- Be2B2O5 (C2), temperature: 300: Boltzmann equation in r2SCAN r²SCAN-calculated mean κ_ph at 300 K 59.9 W m⁻¹ K⁻¹, 300 K lattice thermal conductivity (LTC) in the lowest-κ direction from r2SCAN Boltzmann transport calculations 46.44 W m⁻¹ K⁻¹, ratio of maximum to minimum directional lattice thermal conductivity at 300 K from the Boltzmann transport equation with the r2SCAN functional 1.64, r2SCAN BTE mode-averaged phonon linewidth normalized by frequency at 300 K 0.50 %, wave-like tunneling fraction of the lattice thermal conductivity at 300 K from the Boltzmann transport equation with r2SCAN 0.00 %
- Cs6TlGaSb4 (P21/m), temperature: 300: Boltzmann equation in r2SCAN r²SCAN-calculated mean κ_ph at 300 K 0.17 W m⁻¹ K⁻¹, 300 K lattice thermal conductivity (LTC) in the lowest-κ direction from r2SCAN Boltzmann transport calculations 0.12 W m⁻¹ K⁻¹, ratio of maximum to minimum directional lattice thermal conductivity at 300 K from the Boltzmann transport equation with the r2SCAN functional 1.79, r2SCAN BTE mode-averaged phonon linewidth normalized by frequency at 300 K 7.70 %, wave-like tunneling fraction of the lattice thermal conductivity at 300 K from the Boltzmann transport equation with r2SCAN 49.00 %